DFT results

| Formula | Space group | Functional | ΔE_f [eV/atom] | lab value |
|---|---|---|---|---|
| BaSr2B2N4 | I4/mmm | r2SCAN+rVV10 | -1.2 | - |
| RbFeF5 | Cm | r2SCAN+U | -2.4 | - |
| AuIn2 | I4/mmm | r2SCAN | -0.2 | AuIn2 (Fm-3m): formation enthalpy = -18 kcal/mol (298.15 K) |
| Zr2FeP2 | P6_3mc | r2SCAN+rVV10 | -1.2 | - |
| ZnSn2Cl6 | R3 | rev-vdW-DF2 | -1.2 | - |
| Co2O(PO4) | C2/c | PBE0 | -1.9 | - |
| RbF | Pm-3m | r2SCAN+rVV10 | -2.9 | RbF (Fm-3m): formation enthalpy = -133 kcal/mol (298 K) |
| MnAs2O4 | I-4 | r2SCAN+U | -1.5 | - |
| Be2VN3 | Cmc2_1 | r2SCAN | -1.1 | - |
| ZnRhF6 | R-3 | r2SCAN | -2.0 | - |
| CrMoO(PO4) | C2/c | r2SCAN+rVV10 | -2.1 | - |
| KFeTi2Se5 | P2_1/m | r2SCAN | -1.2 | - |
| WOsSi | F-43m | r2SCAN+rVV10 | -0.1 | - |
| LaMnC2 | Pmc2_1 | r2SCAN | -0.3 | - |
| FeNiSi2 | P2_1 | r2SCAN | -0.4 | - |
| Cs3LuO3 | C2/m | r2SCAN+rVV10 | -2.2 | - |